Calculated properties

1. SrCaCu2Ga2 in P-3m1: DFT-r2SCAN (remark: metallic, and in good metals electrons carry most of the heat) B/G ratio 2.70, P-wave velocity VP 3.89 km/s, transverse sound velocity 1.94 km/s, vm 2.17 km/s, Debye temperature (ΘD) 231 K, minimum lattice contribution to the thermal conductivity 0.55 W/(m K)
2. Mn3N in #182: DFT-r2SCAN (remark: metallic, and in good metals electrons carry most of the heat) B/G ratio 1.19, P-wave velocity VP 5.57 km/s, transverse sound velocity 3.51 km/s, vm 3.86 km/s, Debye temperature (ΘD) 504 K, minimum lattice contribution to the thermal conductivity 1.3 W/(m K)
3. AlKSb4 in #62: r2SCAN+rVV10 B/G ratio 1.44, P-wave velocity VP 3.27 km/s, transverse sound velocity 1.97 km/s, vm 2.18 km/s, Debye temperature (ΘD) 202 K, minimum lattice contribution to the thermal conductivity 0.39 W/(m K)
4. Cd2SeS in I-42d: r2SCAN+rVV10 B/G ratio 3.83, P-wave velocity VP 3.88 km/s, transverse sound velocity 1.71 km/s, vm 1.93 km/s, Debye temperature (ΘD) 192 K, minimum lattice contribution to the thermal conductivity 0.45 W/(m K)
5. ZnAg4Y5 in #123: DFT-r2SCAN (remark: metallic, and in good metals electrons carry most of the heat) B/G ratio 2.23, P-wave velocity VP 4.13 km/s, transverse sound velocity 2.19 km/s, vm 2.45 km/s, Debye temperature (ΘD) 254 K, minimum lattice contribution to the thermal conductivity 0.58 W/(m K)
6. zirconium dialuminide (ZrAl2) in #194: DFT-r2SCAN B/G ratio 1.23, P-wave velocity VP 7.45 km/s, transverse sound velocity 4.66 km/s, vm 5.13 km/s, Debye temperature (ΘD) 587 K, minimum lattice contribution to the thermal conductivity 1.4 W/(m K)
7. RhNb2Ta in #40: DFT-r2SCAN (remark: metallic, and in good metals electrons carry most of the heat) B/G ratio 2.17, P-wave velocity VP 5.59 km/s, transverse sound velocity 2.99 km/s, vm 3.34 km/s, Debye temperature (ΘD) 386 K, minimum lattice contribution to the thermal conductivity 0.97 W/(m K)
8. ordered W0.5Mo0.5CoP2 in #187: DFT-r2SCAN (remark: metallic, and in good metals electrons carry most of the heat) B/G ratio 1.66, P-wave velocity VP 6.98 km/s, transverse sound velocity 4.03 km/s, vm 4.48 km/s, Debye temperature (ΘD) 566 K, minimum lattice contribution to the thermal conductivity 1.5 W/(m K)
9. Al3CuNb2 in #166: DFT-r2SCAN (remark: metallic, and in good metals electrons carry most of the heat) B/G ratio 1.29, P-wave velocity VP 7.39 km/s, transverse sound velocity 4.56 km/s, vm 5.03 km/s, Debye temperature (ΘD) 607 K, minimum lattice contribution to the thermal conductivity 1.5 W/(m K)
10. double perovskite MoLa2LiO6: r2SCAN+U B/G ratio 1.96, P-wave velocity VP 5.22 km/s, transverse sound velocity 2.87 km/s, vm 3.20 km/s, Debye temperature (ΘD) 409 K, minimum lattice contribution to the thermal conductivity 1.1 W/(m K)
11. Cu8Ni4Sr in #139: DFT-r2SCAN (remark: metallic, and in good metals electrons carry most of the heat) B/G ratio 2.48, P-wave velocity VP 4.91 km/s, transverse sound velocity 2.51 km/s, vm 2.81 km/s, Debye temperature (ΘD) 357 K, minimum lattice contribution to the thermal conductivity 1.0 W/(m K)
12. C2H16N4O18P2U2 in #2: r2SCAN+rVV10 B/G ratio 2.28, P-wave velocity VP 3.66 km/s, transverse sound velocity 1.93 km/s, vm 2.15 km/s, Debye temperature (ΘD) 296 K, minimum lattice contribution to the thermal conductivity 0.89 W/(m K)
13. IrVTaTi in #216: DFT-r2SCAN (remark: metallic, and in good metals electrons carry most of the heat) B/G ratio 2.24, P-wave velocity VP 5.17 km/s, transverse sound velocity 2.74 km/s, vm 3.06 km/s, Debye temperature (ΘD) 367 K, minimum lattice contribution to the thermal conductivity 0.96 W/(m K)
14. AgMg2WO6 in P21/c: DFT-r2SCAN B/G ratio 2.00, P-wave velocity VP 5.97 km/s, transverse sound velocity 3.27 km/s, vm 3.65 km/s, Debye temperature (ΘD) 484 K, minimum lattice contribution to the thermal conductivity 1.4 W/(m K)
15. C2H4O6P2Sn2 in P21/c: r2SCAN+rVV10 B/G ratio 1.16, P-wave velocity VP 3.80 km/s, transverse sound velocity 2.41 km/s, vm 2.65 km/s, Debye temperature (ΘD) 343 K, minimum lattice contribution to the thermal conductivity 0.91 W/(m K)
16. BSF in P21/m: r2SCAN+rVV10 B/G ratio 1.84, P-wave velocity VP 4.08 km/s, transverse sound velocity 2.29 km/s, vm 2.55 km/s, Debye temperature (ΘD) 309 K, minimum lattice contribution to the thermal conductivity 0.80 W/(m K)
17. Mg(HSO4)2 in P21/c: DFT-r2SCAN B/G ratio 1.49, P-wave velocity VP 5.34 km/s, transverse sound velocity 3.18 km/s, vm 3.52 km/s, Debye temperature (ΘD) 468 K, minimum lattice contribution to the thermal conductivity 1.3 W/(m K)
18. Cu2F3 in #44: DFT-r2SCAN (remark: metallic, and in good metals electrons carry most of the heat) B/G ratio 2.90, P-wave velocity VP 3.35 km/s, transverse sound velocity 1.63 km/s, vm 1.83 km/s, Debye temperature (ΘD) 236 K, minimum lattice contribution to the thermal conductivity 0.69 W/(m K)
19. Y5Bi4S in I4/m: r2SCAN+rVV10 (remark: metallic, and in good metals electrons carry most of the heat) B/G ratio 1.62, P-wave velocity VP 3.99 km/s, transverse sound velocity 2.32 km/s, vm 2.57 km/s, Debye temperature (ΘD) 249 K, minimum lattice contribution to the thermal conductivity 0.51 W/(m K)
20. PtNa3H4 in #63: DFT-r2SCAN (remark: metallic, and in good metals electrons carry most of the heat) B/G ratio 1.77, P-wave velocity VP 3.40 km/s, transverse sound velocity 1.93 km/s, vm 2.15 km/s, Debye temperature (ΘD) 264 K, minimum lattice contribution to the thermal conductivity 0.69 W/(m K)
21. C4H6Cl4Cu4N4 in P21/c: r2SCAN+rVV10 B/G ratio 2.68, P-wave velocity VP 4.04 km/s, transverse sound velocity 2.02 km/s, vm 2.26 km/s, Debye temperature (ΘD) 289 K, minimum lattice contribution to the thermal conductivity 0.83 W/(m K)
22. CuSr2O2I2 in #139: r2SCAN+rVV10 B/G ratio 1.48, P-wave velocity VP 3.58 km/s, transverse sound velocity 2.14 km/s, vm 2.37 km/s, Debye temperature (ΘD) 248 K, minimum lattice contribution to the thermal conductivity 0.54 W/(m K)
23. Bi2RhLa6 in #189: r2SCAN+rVV10 (remark: metallic, and in good metals electrons carry most of the heat) B/G ratio 2.16, P-wave velocity VP 3.12 km/s, transverse sound velocity 1.67 km/s, vm 1.87 km/s, Debye temperature (ΘD) 175 K, minimum lattice contribution to the thermal conductivity 0.36 W/(m K)
24. AuGeSe3 in #12: r2SCAN+rVV10 (remark: metallic, and in good metals electrons carry most of the heat) B/G ratio 2.62, P-wave velocity VP 2.59 km/s, transverse sound velocity 1.30 km/s, vm 1.46 km/s, Debye temperature (ΘD) 148 K, minimum lattice contribution to the thermal conductivity 0.34 W/(m K)
25. GaNi9Ti2 in #123: DFT-r2SCAN (remark: metallic, and in good metals electrons carry most of the heat) B/G ratio 2.10, P-wave velocity VP 6.36 km/s, transverse sound velocity 3.44 km/s, vm 3.83 km/s, Debye temperature (ΘD) 509 K, minimum lattice contribution to the thermal conductivity 1.5 W/(m K)
26. ScPd6Sn2 in C2/m: DFT-r2SCAN (remark: metallic, and in good metals electrons carry most of the heat) B/G ratio 3.64, P-wave velocity VP 4.44 km/s, transverse sound velocity 1.99 km/s, vm 2.25 km/s, Debye temperature (ΘD) 263 K, minimum lattice contribution to the thermal conductivity 0.72 W/(m K)
27. Sn3Ag2Sr3 in #63: DFT-r2SCAN (remark: metallic, and in good metals electrons carry most of the heat) B/G ratio 1.63, P-wave velocity VP 3.64 km/s, transverse sound velocity 2.11 km/s, vm 2.34 km/s, Debye temperature (ΘD) 226 K, minimum lattice contribution to the thermal conductivity 0.46 W/(m K)
28. ordered SnSe0.8S0.2 in #12: r2SCAN+rVV10 B/G ratio 1.73, P-wave velocity VP 4.10 km/s, transverse sound velocity 2.34 km/s, vm 2.60 km/s, Debye temperature (ΘD) 261 K, minimum lattice contribution to the thermal conductivity 0.55 W/(m K)
29. RhHoGe in #62: DFT-r2SCAN (remark: metallic, and in good metals electrons carry most of the heat) B/G ratio 2.17, P-wave velocity VP 4.56 km/s, transverse sound velocity 2.44 km/s, vm 2.72 km/s, Debye temperature (ΘD) 307 K, minimum lattice contribution to the thermal conductivity 0.75 W/(m K)
30. ordered Sc3AsTe1.5S0.5 in #12: DFT-r2SCAN (remark: metallic, and in good metals electrons carry most of the heat) B/G ratio 1.54, P-wave velocity VP 5.37 km/s, transverse sound velocity 3.17 km/s, vm 3.51 km/s, Debye temperature (ΘD) 371 K, minimum lattice contribution to the thermal conductivity 0.82 W/(m K)
31. BaSrAg2S2F2 in P4mm: DFT-r2SCAN B/G ratio 2.15, P-wave velocity VP 4.19 km/s, transverse sound velocity 2.24 km/s, vm 2.51 km/s, Debye temperature (ΘD) 275 K, minimum lattice contribution to the thermal conductivity 0.66 W/(m K)
32. Ga5Zn3La2 in #115: DFT-r2SCAN (remark: metallic, and in good metals electrons carry most of the heat) B/G ratio 1.85, P-wave velocity VP 4.38 km/s, transverse sound velocity 2.45 km/s, vm 2.73 km/s, Debye temperature (ΘD) 301 K, minimum lattice contribution to the thermal conductivity 0.71 W/(m K)